* P occupying a lattice site of Si with additional H near the interface between a film of SiO<sub>2</sub> and its Si(001) substrate, 2.7 Å from interface 1 on the Si side: DFT-r2SCAN (remark: one site in one model; includes a wider rearrangement of the stack; its depth differs with its charge; not checked against measurements) binding energy (positive if bound) relative to a free H atom (charge +1 before and after) 0.90 eV
* N on O's site with added H near the interface of amorphous SiO2 on amorphous InGaZnO4, 3.0 Å into the amorphous InGaZnO4 from interface 1: DFT-r2SCAN (remark: one site in one model; includes a wider rearrangement of the stack; an unsure charge correction; its depth differs with its charge; the passivant doesn't stay bonded at the defect; not checked against measurements) binding energy (positive if bound) relative to a free H atom (charge +3 before and after) 2.92 eV
* (V_As + H) near the interface of cation-terminated In<sub>0.5</sub>Ga<sub>0.5</sub>As(001) with overlying Al<sub>2</sub>O<sub>3</sub>, 7.9 Å beneath interface 1 in In<sub>0.5</sub>Ga<sub>0.5</sub>As, upper cation-terminated (001) In<sub>0.5</sub>Ga<sub>0.5</sub>As–Al<sub>2</sub>O<sub>3</sub> interface: DFT-HSE06 (remark: one site in one model; not checked against measurements) binding energy (positive if bound) relative to a free H atom (charge +1 before and after) 1.90 eV, binding energy (positive if bound) relative to a free H atom (charge 0 before and after) 2.82 eV, binding energy (positive if bound) relative to a free H atom (Fermi level at the VBM of In0.5Ga0.5As) 2.32 eV, binding energy (positive if bound) relative to a free H atom (Fermi level at mid-gap of In0.5Ga0.5As) 2.33 eV, binding energy (positive if bound) relative to a free H atom (Fermi level at the CBM of In0.5Ga0.5As) 2.59 eV
* N_O + H near the a-Al<sub>2</sub>O<sub>3</sub>/bixbyite-In<sub>2</sub>O<sub>3</sub>(001) interface, in the bixbyite In<sub>2</sub>O<sub>3</sub> region, d = 7.2 Å from interface 1: HISS (remark: one site in one model; the defect moves or rebonds away from this site; an unsure charge correction; the passivant doesn't stay bonded at the defect; a nearby site is lower; a lower state of another sort isn't counted; not checked against measurements) binding energy (positive if bound) relative to a free H atom (charge +4 before and after) 3.24 eV
* O vacancy with added H near the interface of SiO<sub>2</sub> on the polar faces of 4H-SiC, depth 3.1 Å in a-SiO<sub>2</sub> from interface 1, on Si-face 4H-SiC (0001): HISS (remark: one site in one model; not checked against measurements) binding energy (positive if bound) relative to a free H atom (charge +1 before and after) 4.27 eV, binding energy (positive if bound) relative to a free H atom (charge 0 before and after) 1.86 eV, binding energy (positive if bound) relative to a free H atom (Fermi level at mid-gap of 4H-SiC) 2.95 eV
* an O vacancy with added H near the interface of orthorhombic Hf0.5Zr0.5O2(100) on amorphous SiO2, 5.7 Å into the amorphous SiO2 from interface 1: HISS (remark: one site in one model; includes a wider rearrangement of the stack; not checked against measurements) binding energy (positive if bound) relative to a free H atom (charge +1 before and after) 3.06 eV, binding energy (positive if bound) relative to a free H atom (Fermi level at mid-gap of orthorhombic Hf0.5Zr0.5O2) 2.32 eV
* O vacancy with added H near the amorphous HfO<sub>2</sub>/amorphous Al<sub>2</sub>O<sub>3</sub> interface, a-Al<sub>2</sub>O<sub>3</sub> side of interface 1, d = 0.9 Å: DFT-HSE06 (remark: one site in one model; includes a wider rearrangement of the stack; not checked against measurements) binding energy (positive if bound) relative to a free H atom (Fermi level at the CBM of amorphous HfO2) 3.82 eV
* O vacancy with added H near the interface of orthorhombic Hf<sub>0.5</sub>Zr<sub>0.5</sub>O<sub>2</sub>(100) on amorphous Al<sub>2</sub>O<sub>3</sub>, a-Al<sub>2</sub>O<sub>3</sub> side of interface 1, d = 0.7 Å: DFT-r2SCAN (remark: one site in one model; not checked against measurements) binding energy (positive if bound) relative to a free H atom (charge +1 before and after) 3.81 eV, binding energy (positive if bound) relative to a free H atom (Fermi level at the CBM of orthorhombic Hf0.5Zr0.5O2) 3.40 eV
* Si on Ga's site with added H near the interface of Al2O3 on GaN(0001), 3.5 Å into the GaN from interface 1, the Ga face, (0001), of GaN against Al2O3: DFT-HSE06 (remark: one site in one model; the passivant doesn't stay bonded at the defect; its depth differs with its charge; not checked against measurements) binding energy (positive if bound) relative to a free H atom (Fermi level at the VBM of GaN) 3.25 eV, binding energy (positive if bound) relative to a free H atom (Fermi level at mid-gap of GaN) 1.64 eV
* N occupying a lattice site of Si with additional H near the interface between a film of HfO<sub>2</sub> and its Si(001) substrate, at a depth of 8.2 Å in Si, measured from interface 2 between its lower (001) face and HfO<sub>2</sub>: DFT-HSE06 (remark: one site in one model; not checked against measurements) binding energy (positive if bound) relative to a free H atom (charge +1 before and after) 2.26 eV
* normal Si–Si bond plus one extra H atom near the interface of SiO<sub>2</sub> with Si<sub>0.75</sub>Ge<sub>0.25</sub>(001) pseudomorphically strained to Si, within Si<sub>0.75</sub>Ge<sub>0.25</sub>, 1.5 Å from interface no. 1: HISS (remark: one site in one model; the passivant doesn't stay bonded at the defect; the defect moves or rebonds away from this site; not checked against measurements) binding energy (positive if bound) relative to a free H atom (charge 0 before and after) 2.00 eV, binding energy (positive if bound) relative to a free H atom (Fermi level at the VBM of Si0.75Ge0.25) 2.17 eV, binding energy (positive if bound) relative to a free H atom (Fermi level at mid-gap of Si0.75Ge0.25) 2.00 eV, binding energy (positive if bound) relative to a free H atom (Fermi level at the CBM of Si0.75Ge0.25) 2.10 eV
* B on Si's site with added H near the interface of pseudomorphic Si0.75Ge0.25 on Si(001), 7.6 Å into the Si0.75Ge0.25 from interface 1: DFT-r2SCAN (remark: one site in one model; not checked against measurements) binding energy (positive if bound) relative to a free H atom (Fermi level at the VBM of Si0.75Ge0.25) 1.89 eV, binding energy (positive if bound) relative to a free H atom (Fermi level at mid-gap of Si0.75Ge0.25) 1.61 eV, binding energy (positive if bound) relative to a free H atom (Fermi level at the CBM of Si0.75Ge0.25) 1.33 eV
* B_Si with additional H near the interface of HfO<sub>2</sub>/SiO<sub>2</sub> on strained Si<sub>0.75</sub>Ge<sub>0.25</sub>(001) (strained to Si), d = 7.3 Å into Si<sub>0.75</sub>Ge<sub>0.25</sub>, measured from interface 1 (SiO<sub>2</sub> on the upper (001) face of Si<sub>0.75</sub>Ge<sub>0.25</sub>): DFT-r2SCAN (remark: one site in one model; not checked against measurements) binding energy (positive if bound) relative to a free H atom (charge -1 before and after) 1.07 eV, binding energy (positive if bound) relative to a free H atom (Fermi level at the VBM of Si0.75Ge0.25) 1.95 eV, binding energy (positive if bound) relative to a free H atom (Fermi level at mid-gap of Si0.75Ge0.25) 1.66 eV, binding energy (positive if bound) relative to a free H atom (Fermi level at the CBM of Si0.75Ge0.25) 1.38 eV
* C replacing O, plus added H, near the interface of an amorphous HfO<sub>2</sub> layer on amorphous In<sub>3</sub>GaZn<sub>2</sub>O<sub>8</sub>, a-In<sub>3</sub>GaZn<sub>2</sub>O<sub>8</sub> side of interface 1, d = 0.5 Å: DFT-r2SCAN (remark: one site in one model; includes a wider rearrangement of the stack; not checked against measurements) binding energy (positive if bound) relative to a free H atom (charge +2 before and after) 1.68 eV, binding energy (positive if bound) relative to a free H atom (charge +1 before and after) 2.98 eV, binding energy (positive if bound) relative to a free H atom (charge 0 before and after) 3.53 eV
* O dangling bond (back-bonded to two Hf atoms) with added H near the amorphous HfO<sub>2</sub>/monolayer WS<sub>2</sub> interface, a-HfO<sub>2</sub> side of interface 2, d = 1.4 Å: HISS (remark: one site in one model; a lower structure may be missing; not checked against measurements) binding energy (positive if bound) relative to a free H atom (charge 0 before and after) 5.39 eV, binding energy (positive if bound) relative to a free H atom (Fermi level at the VBM of monolayer WS2) 5.39 eV, binding energy (positive if bound) relative to a free H atom (Fermi level at mid-gap of monolayer WS2) 4.39 eV, binding energy (positive if bound) relative to a free H atom (Fermi level at the CBM of monolayer WS2) 3.31 eV
* N dangling-bond site backed by two Si with H added, close to the Si<sub>3</sub>N<sub>4</sub>/polar-Al<sub>0.25</sub>Ga<sub>0.75</sub>N interfaces, 1.8 Å into amorphous Si<sub>3</sub>N<sub>4</sub> from interface 2 (N face, (000-1), of Al<sub>0.25</sub>Ga<sub>0.75</sub>N): DFT-HSE06 (remark: one site in one model; a lower structure may be missing; not checked against measurements) binding energy (positive if bound) relative to a free H atom (charge 0 before and after) 4.75 eV, binding energy (positive if bound) relative to a free H atom (Fermi level at the VBM of Al0.25Ga0.75N) 4.75 eV, binding energy (positive if bound) relative to a free H atom (Fermi level at mid-gap of Al0.25Ga0.75N) 4.51 eV, binding energy (positive if bound) relative to a free H atom (Fermi level at the CBM of Al0.25Ga0.75N) 2.65 eV
* N dangling-bond site backed by two Si with H added, close to the Si<sub>3</sub>N<sub>4</sub>/polar-GaN interfaces, 5.3 Å into amorphous Si<sub>3</sub>N<sub>4</sub> from interface 1 (Ga face, (0001), of GaN): HISS (remark: one site in one model; a lower structure may be missing; a form with H as a separate proton is probably lower; not checked against measurements) binding energy (positive if bound) relative to a free H atom (charge 0 before and after) 4.49 eV, binding energy (positive if bound) relative to a free H atom (Fermi level at the VBM of GaN) 2.32 eV